DFT results

rev-vdW-DF2 gives an ordered monolayer of the phosphonic acid C8H19O3P (R-PO(OH)2 → RPO3H* + ½ H2, R = octyl) on bare CoSi2(111), ending in a Si-Co-Si trilayer (molecules packed at 3.28 per nm², 2 to a cell) (remark: not checked against measurements; includes a rearrangement of the surface) a reaction energy per molecule (from the uncoated surface and the gas, negative if favourable) of -2.52 eV and a reaction energy per area (from the uncoated surface and the gas, negative if favourable) of -8.3 eV/nm².
ωB97M-V//ωB97X-D3(BJ) gives the gas-phase ligand exchange AlHCl2 + SiH4 → AlH2Cl + SiH3Cl a Eckart tunneling factor at the highest transition state (100 °C) of 1, a Eckart tunneling factor at the highest transition state (200 °C) of 1, a Eckart tunneling factor at the highest transition state (300 °C) of 1 and a Eckart tunneling factor at the highest transition state (400 °C) of 1.
r²SCAN+rVV10 gives niobium- and nitrogen-doped tetragonal ZrO$_2$ (space group P42/nmc) with Nb on 6.25% of the cation sites and N on 3.12% of the anion sites (fully relaxed Zr$_{30}$Nb$_2$O$_{62}$N$_2$ supercell, one special quasi-random structure) (remark: this method missed its lab check) an energy relative to the polar Pca21 phase of 22.0 meV per formula unit.
rev-vdW-DF2 gives HCOO adsorbed on Ir(211) precovered with 1.8 CH2CHCH2 per nm² (1.09 nm² cell) a shortest bond from adsorbate O to surface Ir of 2.08 Å, a O-C bond length within the adsorbate of 1.27 Å and a C-H bond length within the adsorbate of 1.10 Å.
r²SCAN+rVV10//rev-vdW-DF2 gives the elementary step Ta(CH$_3$O)$_4$(ad) → Ta(CH$_3$O)$_3$(ad) + CH$_3$O(ad) on ε-TaN(10-11) terminated by N atoms (remark: the same calculation in rev-vdW-DF2 missed its lab check) an activation barrier from the adsorbed reactant of 0.72 eV.
PBE0-D3(BJ)/SMD//B3LYP-D4 gives NH$_2$OH-induced Si-O bond rupture in the SiF$_3$-OSiH$_3$ cluster model of SiO$_2$ in aqueous media with the reagent's O as the donor atom (associative attack at 1 molar etchant, with 3 more water molecules included explicitly) (remark: this method missed its lab check) a Gibbs energy barrier at 25 °C (largest rise from the reactants or any minimum reached first) of 38.1 kJ/mol and a log10 of the Eyring rate per bond in s⁻¹ (25 °C, 1 mol/L of etchant) of 6.1.
HSE06 gives the fluorine–fluorine complex (FO–FO) in polar orthorhombic HfO$_2$ in No. 29 (charge -1, spin 1/2, on the O site with 3 Hf at a mean 2.10 Å and the O site with 4 Hf at a mean 2.18 Å, about C1 symmetry, nucleus: Hf with 6 O at 2.07 to 2.42 Å, with the most spin) (remark: this charge is never the stable one; the electron may be partly the host's own) a net spin on the atom (in its Voronoi cell) of 0.203 electrons, a net s spin on the atom (in its PAW sphere) of 0.001 electrons, a net p spin on the atom (in its PAW sphere) of 0.002 electrons and a net d spin on the atom (in its PAW sphere) of 0.158 electrons.
HSE06 predicts that the vacancy–phosphorus complex (VO–PSi) in ZrSiO$_4$ in No. 141 (charge 0, spin 1/2, about Cs symmetry, nucleus: Zr with 7 O at 2.12 to 2.28 Å, 3.67 Å from the atom with the most spin) (remark: hardly checked against measurements for such a metal; much of the isotropic part may be the PAW potential's error; the isotropic part is numerically unsure by about 3 MHz; the orbital term is left out, and may be large; the isotropic part lacks core polarization) has a principal ⁹¹Zr hyperfine value (smallest in size) of 3.27 MHz, a principal ⁹¹Zr hyperfine value (middle in size) of -5.98 MHz and a principal ⁹¹Zr hyperfine value (largest in size) of 16.7 MHz.
harmonic transition-state theory on RPBE//rev-vdW-DF2 predicts that RuCl2(CO)3(a) → RuCl(CO)3(a) + Cl(a) on the Ru(0001) surface with a preadsorbed hydrogen density of 9.8 atoms/nm² (slab cell with a surface area of 1.02 nm²) (remark: may be too fast, as any rise to the separated fragments isn't counted) has a log10 of the forward rate constant in s⁻¹ (200 °C) of 11.9, a log10 of the forward rate constant in s⁻¹ (300 °C) of 12.1, a log10 of the forward rate constant in s⁻¹ (400 °C) of 12.1 and a log10 of the reaction probability per collision from the gas (300 °C, if the layer doesn't block it) of 0.0.
dielectric-dependent range-separated hybrid r²SCAN gives CH$_3$-for-Te substitution in a suspended 2H-MoTe$_2$ monolayer (remark: the same atoms are lower as another defect; such values missed their lab check) a transition level above valence band (+1/0) of 0.94 eV, a transition level below conduction band (+1/0) of 0.97 eV, a transition level relative to the vacuum level (+1/0) of -4.46 eV, a transition level above valence band (0/-1) of 1.51 eV, a transition level below conduction band (0/-1) of 0.39 eV and a transition level relative to the vacuum level (0/-1) of -3.89 eV.
ωB97M-V//ωB97X-D3(BJ) gives the reactant complex of the gas-phase ligand exchange V(N(CH3)2)4 + AlCl3 → V(N(CH3)2)3Cl + Al(N(CH3)2)Cl2 (doublet state) (remark: not checked against measurements) an enthalpy at 298 K relative to the separated reactants of -179.8 kJ/mol.
HSE06 ΔSCF on r²SCAN+rVV10 geometries predicts that an O atom (in C5CrO5; bonded to C; 2.7 Å above the adsorbate-free surface's top heavy atom; one of 4 alike) of the adsorbed product of the step Cr(CO)6 → Cr(CO)5* + CO on hydroxyl-terminated α-Al$_2$O$_3$(0001) at a bridging OH coverage of 15.3 nm⁻² (adsorbed at a surface density of 0.73 × 10¹⁴ per cm²) (remark: not checked against measurements; the product may have lower forms) has a core-level O 1s binding-energy shift (relative to O bonded to C in gaseous Cr(CO)6) of -2.04 eV.
RPBE//r²SCAN+rVV10 gives the ligand transfer F* + Ga(NMe2)3 → NMe2* + GaF(NMe2)2, which hands NMe2 to a top Al atom (originally bonded to 4 F and 2 O) on amorphous AlOF (1.39 nm² cell) (remark: r2SCAN+rVV10 missed its lab check on barriers; a higher saddle may lie on the way; a lower path may exist; one site of one small amorphous model; the barrier may be largely the molecule's release from another site; the starting site has a lower form) an activation barrier (from the adsorbed state) of 3.09 eV, a transition-state energy (relative to the separated reactants) of 1.90 eV, a reverse barrier (from the adsorbed products) of 2.14 eV and an overall barrier (largest rise from any state to a later one, desorption included) of 3.09 eV.
LAK + defect scattering theory gives interstitial F next to a vacancy of Zr in Al3Zr in I4/mmm (D023 structure) (remark: not checked against measurements) a residual resistivity in the dilute limit (averaged over directions) of 60.3 μΩ cm per at.%.
PBEsol + Landauer transport gives Ru substituting for Al at the Σ3 (112)[1-10] symmetric tilt grain boundary of L1₂ Al$_3$Sc (solute concentration per unit boundary area: 1.22 nm⁻²) (remark: the same calculation in r2SCAN missed its lab check on pure metals' clean boundaries; may not be converged) a specific resistance added to the clean boundary's of 0.45 fΩ m², a specific resistance of 2.19 fΩ m², a mean electron reflection probability of 55.3 % and a Landauer conductance per area of 0.2524 ×10¹⁵ S/m².
PBE0-D3(BJ)/SMD//B3LYP-D4 predicts that breaking of the Si-O bond in Si(C(CH$_3$)$_3$)(OH)$_2$-OSiH$_3$ by H$_3$PO$_4$ in water (a low-k film or silane monolayer modelled as a cluster) (associative attack at 1 molar etchant, with 3 more water molecules included explicitly) (remark: this method missed its lab check) has a Gibbs energy barrier at 25 °C (largest rise from the reactants or any minimum reached first) of 97.6 kJ/mol and a log10 of the Eyring rate per bond in s⁻¹ (25 °C, 1 mol/L of etchant) of -4.3.
HSE06 on r²SCAN geometries predicts that Mn replacing Si at the 90° Lomer dislocation in Si in No. 227 (Burgers vector 1/2⟨110⟩, line along ⟨110⟩, glide plane (001), core structure: 5/7 ring, one defect per 15.4 Å of line) (remark: the same calculation in r2SCAN missed its lab check; may be much too strong, as the cell's other dislocations add to the shear; the crystal between the cell's cores is strongly sheared) has a binding energy to the dislocation (positive if they attract, Fermi level 0.23 eV above the valence band) of 1.24 eV and a binding energy to the dislocation (positive if they attract, Fermi level 0.93 eV above the valence band) of 1.79 eV.
ωB97M-V/C-PCM//B3LYP-D4 gives Si-Si oxidation in SiF$_3$-SiH$_3$ (Si cluster model) by aqueous H$_2$O$_2$ + HCl (stepwise oxidation by 1 molar preassociated etchant with 3 added explicit waters) (remark: this method missed its lab check; the change with temperature is unreliable) a log10 of the Eyring rate per bond in s⁻¹ (80 °C, 1 mol/L of preassociated etchant) of 0.6.
r2SCAN gives Sb on Hf's site in HfZrO4 in Pc (net spin 1 μB at charge -2 and 0 μB at charge -3, in a metastable form at charge -2) (remark: one charge is never the lowest (negative U); the same atoms are lower as another defect; the host also self-traps holes; such values missed their lab check) an emission width at 0 K (hole capture at charge -3) of 0.41 eV.
r2SCAN predicts that the tantalum–oxygen complex (TaW–OSe) in 2H-WSe$_2$ (2H, expt. lattice, -1 charge state) has a Bader charge of W (mean over 2 atoms 2.4 Å from the defect's centre) of 1.25 e, a Bader charge of Se (one atom 2.5 Å from the defect's centre) of -0.61 e, a Bader charge of Se (mean over 2 atoms 2.8 Å from the defect's centre) of -0.65 e, a Bader charge of Se (mean over 2 atoms 3.4 Å from the defect's centre) of -0.64 e, a Bader charge of W (mean over 2 atoms 3.5 Å from the defect's centre) of 1.07 e and a Bader charge of Se (mean over 2 atoms 3.5 Å from the defect's centre) of -0.57 e.
ωB97M-V//ωB97X-D3(BJ) predicts that gaseous Mo(CH3CH2O)Cl3 (remark: the singlet is spin-contaminated, so the true gap may be twice this) has an energy of the singlet relative to the triplet of 33.7 kJ/mol.
rev-vdW-DF2 predicts that gaseous Fe2(ptac)4(OEt)2 (from the crystal with space group P-1, 1 formula unit per primitive cell) has a dipole moment of 0.00 D and a mean Fe-O bond length of 2.018 Å.
PBEsol gives interstitial N at the coincidence interface of C54 TiSi2(001) with N-terminated wurtzite AlN(000-1) (1 solute atom/0.79 nm², supercell matching 4:9 surface cells, rotation θ = 0.1°, ε(AlN) = 2.5%, 1.9%, with a < b < c) (remark: the same calculation in r2SCAN missed its lab check; an idealized interface, with no sites tried inside the AlN; on the faces it's nearly two separate defects; the fracture surfaces are metastable; may depend strongly on the coverage; the conductor would break within itself first) a Rice-Wang change in the work of separation per solute atom (negative if embrittling) (solute on the TiSi2 fracture surface) of -0.41 eV.
r²SCAN ΔSCF on HSE06 geometries predicts that an O atom (bonded to 1 H at 0.97 Å, 1 Zn at 2.01 Å and 1 In at 2.10 Å; bonded to the added H; 6.7 Å into the amorphous InGaZnO4 from the interface) at interstitial H (charge +1; 6.8 Å into the amorphous InGaZnO4 from the interface) in a stack of amorphous HfO$_2$ film on amorphous InGaZnO$_4$ (remark: atoms' shifts narrowly missed their lab check; one small model of the interface) has a core-level O 1s binding-energy shift (relative to the mean line inside the amorphous InGaZnO4 without the defect) of 1.39 eV.